First-principles data

formula & symmetry & system & theory & result & experiment \\
\hline
ZrBeZn & P63/mmc & - & r²SCAN & DOS at the Fermi level 0.558 per eV per atom & - \\
RbKTeSe$_{2}$ & Cm, No. 8 & - & r²SCAN & atomic volume 33.9 Å³ per atom & - \\
CaInSnH & P3m1, No. 156 & - & r²SCAN+rVV10 & effective mass of electrons 0.22 m₀ & - \\
BiIrBr$_{6}$ & R3, No. 146 & - & r²SCAN & hole effective mass in the heaviest direction 6.27 m₀; m*$_{DOS}$,h 14.80 m₀; splitting between the top two valence bands at the VBM 0.33 eV; smallest separation ΔE$_{min}$ to the next band for near-edge hole states 0.17 eV; avg. intralayer hole eff. mass 5.44 m₀ & - \\
CuZn4P3 & Cm & - & r²SCAN & net spin moment 0.00 μB/atom & - \\
β-P$_{4}$S$_{5}$ & - & - & r²SCAN & crystal density 2.10 g/cm³; energy relative to competing phases 24 meV atom⁻¹; cohesive energy (E$_{coh}$) 3.33 eV per atom & density = 2.26 g/cm³ (β, single crystal, X-ray density, X-ray diffraction) \\
NOF3 & Pnma & - & HSE06 & theoretical smallest valence-to-conduction band separation at the same k-point 7.65 eV & - \\
Tl$_{2}$I$_{3}$Br & I4mm, No. 107 & - & r²SCAN & atomic volume 42.4 Å³ per atom & - \\
GdCo$_{2}$B$_{6}$ & Immm, No. 71 & - & r²SCAN & ΔE$_{f}$ -0.44 eV per atom & - \\
VSi & P2$_{1}$3, No. 198 & - & r²SCAN & theoretical electronic band gap 0.00 eV & - \\
Sc$_{2}$BeC$_{2}$ & I4/mmm, No. 139 & - & r²SCAN+rVV10 & ΔE$_{f}$ -0.51 eV per atom & - \\
LiZrPdTl & F$\bar{4}$3m, No. 216 & - & r²SCAN+rVV10 & ΔE$_{f}$ -0.47 eV per atom & - \\
Y$_{3}$Ni$_{2}$Ru$_{4}$Sn$_{5}$ & Immm, No. 71 & - & r²SCAN & net spin moment 0.00 μB/atom & - \\
V$_{4}$WO$_{13}$ & Pm, No. 6 & - & r²SCAN & high-frequency dielectric constant 5.19; wavenumber of the softest optical phonon 20 1/cm; maximum zone-center phonon frequency with LO-TO splitting 1087 1/cm; maximum principal value of the vanadium Born effective charge tensor 9.73 e & - \\
3R-AgRhO$_{2}$ & - & - & r²SCAN & theoretical smallest valence-to-conduction band separation at the same k-point 1.10 eV & - \\
Dy$_{3}$Hg$_{3}$Sn$_{2}$ & Cmcm, No. 63 & - & r²SCAN & atomic volume 24.8 Å³ per atom & - \\
SbSeI & Pnma, No. 62 & - & PBE+D3 & crystal density 5.89 g/cm³ & density = 5.88 g/cm³ (298 K, X-ray) \\
HgI$_{4}$ & C2/c, No. 15 & treated as non-magnetic & r²SCAN+rVV10 & crystal density 5.61 g/cm³; cohesive energy (E$_{coh}$) 1.44 eV per atom; DOS at the Fermi level 0.18 per eV per atom & - \\
alpha″-Fe$_{8}$N & - & - & PBE & atomic volume 11.2 Å³ per atom & - \\
NaNbTeS & P6$_{3}$mc, No. 186 & - & r²SCAN & net spin moment 0.00 μB/atom & - \\
Sb(SO4)F & P21/m & - & r²SCAN+rVV10 & ΔE$_{f}$ -1.61 eV per atom & - \\
Ca$_{2}$Cu & Pnma, No. 62 & - & r²SCAN & total solar absorptance of a smooth, flat surface 26 %; −ε$_{1}$/ε$_{2}$ at 555 nm 1.73; reflectivity at 555 nm 75 %; daylight transmittance at a film thickness of 10 nm 58 %; ΔR between polarizations at 555 nm 4 points & - \\
Cs2PbF6 & P-3m1 & - & HSE06 & high-frequency dielectric constant 2.20; lowest optical phonon frequency at Γ 47 1/cm; maximum zone-center phonon frequency with LO-TO splitting 515 1/cm & - \\
Al$_{3}$BS$_{6}$ & C2, No. 5 & - & r²SCAN & ΔE$_{f}$ -0.97 eV per atom & - \\
Zr2CuSb3 & P-4m2 & - & r²SCAN+rVV10 & crystal density 7.72 g/cm³; energy relative to competing phases 69 meV atom⁻¹; cohesive energy (E$_{coh}$) 4.63 eV per atom; DOS at the Fermi level 0.46 per eV per atom & - \\
ScMg$_{2}$NbC & P3m1, No. 156 & - & PBEsol & phonon-limited electrical resistivity at 300 K in the lowest-resistivity direction 16.40 micro-ohm cm; ratio of the largest to the smallest principal resistivity 6.48; phonon-limited electrical resistivity at 77 K from the Ziman formula 2.60 micro-ohm cm; relative temperature coefficient of the electron-phonon resistivity, d(ln ρ)/dT, at 300 K 0.40 % per K; Drude scattering time τ at 300 K 22.9 fs; ħω_p (PBEsol) 3.06 eV & - \\
Pd$_{3}$H$_{4}$ & Pm$\bar{3}$m, No. 221 & - & r²SCAN & atomic volume 8.8 Å³ per atom & - \\
PbHg$_{2}$I$_{3}$Cl$_{3}$ & R3, No. 146 & - & r²SCAN+rVV10 & atomic volume 32.2 Å³ per atom & - \\
TlBiS2 & R3m & - & HSE06 & theoretical electronic band gap 1.01 eV & TlBiS2 (R-3m): band gap = 0.4 eV \\
Ca$_{2}$IClF$_{2}$ & P4mm, No. 99 & - & vdW-DF3-opt2 & net spin moment 0.00 μB/atom & - \\
SrBiI & I4/mmm, No. 139 & - & PBEsol & ΔE$_{f}$ -1.20 eV per atom & - \\
LiBaAuSbAs & P4/nmm, No. 129 & - & PBEsol & phonon-limited electrical resistivity at 300 K in the lowest-resistivity direction 21.80 micro-ohm cm; ratio of the largest to the smallest principal resistivity 16.72; phonon-limited electrical resistivity at 77 K from the Ziman formula 6.70 micro-ohm cm; relative temperature coefficient of the electron-phonon resistivity, d(ln ρ)/dT, at 300 K 0.35 % per K; Drude scattering time τ at 300 K 10.2 fs; ħω_p (PBEsol) 3.90 eV & - \\